{"formula": "monoclinic Mg₂Sn₂As₃P(0 0 1) surface", "sg": "C2", "case": "top layer half a layer of As, then Mg", "xc": "r²SCAN+rVV10", "calculated Eg(surface) [eV]": 1.18}
{"formula": "strontianite (SrCO₃)", "case": "(1 0 0) face, top layer CO₃, then 2 Sr", "xc": "r²SCAN", "calculated Eg(surface) [eV]": 4.58}
{"formula": "tetragonal Tl₅Se₂I(1 0 1) surface", "sg": "I4/mcm", "case": "top layer half a layer of Tl, then Se", "xc": "r²SCAN+rVV10", "calculated Eg(surface) [eV]": 0.91}
{"formula": "triclinic Zn₃(HPO₄)(SeO₃)₂·H₂O(0 1 1) surface", "sg": "P1̄", "case": "top layer ZnHSe, then O", "xc": "r²SCAN", "calculated Eg(surface) [eV]": 4.81}
{"formula": "monoclinic GeVTe₆(2 0 1) surface", "sg": "C2/m", "case": "top layer half a layer of Te, then Te, Te, half a layer of Te and V", "xc": "r²SCAN+rVV10", "calculated Eg(surface) [eV]": 0.22}
{"formula": "monoclinic C₁₂H₈FeN₁₀(1 0 0) surface", "sg": "C2/m", "case": "top layer H, then H, C, C, CH, N and C", "xc": "r²SCAN+rVV10", "calculated Eg(surface) [eV]": 1.48}
{"formula": "orthorhombic Sr₂Fe₃O₃Se₂(1 0 0) surface", "sg": "Pbam", "case": "top layer Fe, then O", "xc": "r²SCAN", "calculated Eg(surface) [eV]": 0.57}
{"formula": "tetragonal CdZnSi₂As₄(1 0 0) surface", "sg": "I4̄", "case": "top layer As, then As and CdZnSi₂", "xc": "r²SCAN", "calculated Eg(surface) [eV]": 1.16}
{"formula": "hexagonal Nd(ClO₄)₃(101̄0) surface", "sg": "P6₃/m", "case": "top layer half a layer of O, then half a layer of O and Cl", "xc": "r²SCAN", "remark": "4f levels left out", "calculated Eg(surface) [eV]": 5.08}
{"formula": "monoclinic NaPb₂IO₆(1 0 1̄) surface", "sg": "P2₁/c", "case": "top layer O, then O and O", "xc": "r²SCAN", "calculated Eg(surface) [eV]": 3.42}
{"formula": "monoclinic Pb₂(SO₄)F₂(2 0 1̄) surface", "sg": "C2/c", "case": "top layer O₂F, then Pb", "xc": "r²SCAN", "calculated Eg(surface) [eV]": 4.25}
{"formula": "orthorhombic K₃NbS₄(0 1 0) surface", "sg": "Pnma", "case": "top layer K, then S", "xc": "r²SCAN+rVV10", "calculated Eg(surface) [eV]": 2.68}
{"formula": "YCuS2", "sg": "Pnma", "case": "(100) surface, ending in CuS over Y", "xc": "r²SCAN", "calculated Eg(surface) [eV]": 1.90}
{"formula": "C28H22CuN8O6", "sg": "P-1", "case": "(101) surface, ending in H (out of CuH6O2) over H (out of H2O), CH (out of C2H3), CN (out of C2N), N, C2H (out of C3H2), half a plane of C, CH, half a plane of C, N, CH (out of C3H2), C2N, C (out of C2N), CH2 (out of C2H3), C, CO, HO (out of H2O), CuH5O2 (out of CuH6O2) and H2O", "xc": "r²SCAN+rVV10", "calculated Eg(surface) [eV]": 1.76}
{"formula": "banalsite (Na₂BaAl₄Si₄O₁₆)", "sg": "Iba2", "case": "(1 0 0) face, top layer O (out of AlO₃), then Si, AlO₂ (out of AlO₃) and 2 O", "xc": "r²SCAN", "calculated Eg(surface) [eV]": 3.84}
{"formula": "orthorhombic SrSc₂O₄(1 3 0) surface", "sg": "Cmcm", "case": "top layer SrO, then 2 O", "xc": "r²SCAN", "calculated Eg(surface) [eV]": 3.19}
{"formula": "monoclinic AlNbO4", "sg": "C2/m", "case": "(001) surface, ending in O over AlO", "xc": "r²SCAN", "calculated Eg(surface) [eV]": 3.55}
{"formula": "tetragonal ZnBe₃O₄(1 0 2) surface", "sg": "I4̄2m", "case": "top layer O, then ZnBe₃O₂", "xc": "r²SCAN", "calculated Eg(surface) [eV]": 4.36}
{"formula": "cubic DyNiBi(1 1 0) surface", "sg": "F4̄3m", "case": "top layer DyNiBi, then DyNiBi", "xc": "r²SCAN", "remark": "4f levels left out", "calculated Eg(surface) [eV]": 0.21}
{"formula": "orthorhombic perovskite ScCrO₃(0 0 1) surface", "case": "top layer O, then 2 O and Sc", "xc": "r²SCAN+U", "calculated Eg(surface) [eV]": 1.75}
{"formula": "Dy2Be2GeO7", "sg": "P-421m", "case": "(101) surface, ending in BeO (out of BeO2) over O (out of BeO2) and DyO", "xc": "r²SCAN", "remark": "4f levels left out", "calculated Eg(surface) [eV]": 3.95}
{"formula": "monoclinic Er₂Si₂O₇(0 1 0) surface", "sg": "C2/m", "case": "top layer Er, then 2 O", "xc": "r²SCAN", "remark": "4f levels left out", "calculated Eg(surface) [eV]": 4.36}
{"formula": "La6BO6N3", "sg": "Cmcm", "case": "(010) surface, ending in 2 O over LaN", "xc": "r²SCAN", "calculated Eg(surface) [eV]": 1.20}
{"formula": "BeSiAsP", "sg": "I212121", "case": "(001) surface, ending in half a plane of As over BeSi", "xc": "r²SCAN", "calculated Eg(surface) [eV]": 0.70}
{"formula": "monoclinic ZnGeN₂(1 0 0) surface", "sg": "P2₁/c", "case": "top layer Zn, then N", "xc": "r²SCAN", "calculated Eg(surface) [eV]": 2.06}
{"formula": "tavorite Fe(SO₄)F(1 1 1̄) surface", "sg": "C2/c", "case": "top layer O, then S, O and 2 O", "xc": "r²SCAN+U", "calculated Eg(surface) [eV]": 1.87}
{"formula": "Ag4(SO4)Te", "sg": "P213", "case": "(100) surface, ending in 2 O over Ag", "xc": "r²SCAN", "calculated Eg(surface) [eV]": 1.08}
{"formula": "SrCu2S2", "sg": "Pnma", "case": "(001) surface, ending in SrS over Cu", "xc": "r²SCAN", "calculated Eg(surface) [eV]": 1.01}
{"formula": "painite (CaAl₉ZrO₁₅(BO₃))", "case": "(101̄0) face, top layer 2 O, then O and 3 O", "xc": "r²SCAN", "calculated Eg(surface) [eV]": 3.96}
{"formula": "Na2Cu(SO4)2·2H2O", "sg": "P21/c", "case": "(010) surface, ending in H over O", "xc": "r²SCAN", "calculated Eg(surface) [eV]": 1.68}
{"formula": "monoclinic Ir₃Si₅(0 1 0) surface", "sg": "P2₁/c", "case": "top layer half a layer of Ir₂Si₂, then Si, 2 Ir, Si, Si, 2 Si, 2 Ir, Si, Si, Ir, 2 Si, 2 Si, Ir, Si, Si, 2 Ir, 2 Si, Si, Si, 2 Ir, Si, Ir₂Si₂ and Si", "xc": "r²SCAN", "calculated Eg(surface) [eV]": 0.00}
{"formula": "SrMgAsF", "sg": "P4/nmm", "case": "(101) surface, ending in As over MgF", "xc": "r²SCAN", "calculated Eg(surface) [eV]": 1.59}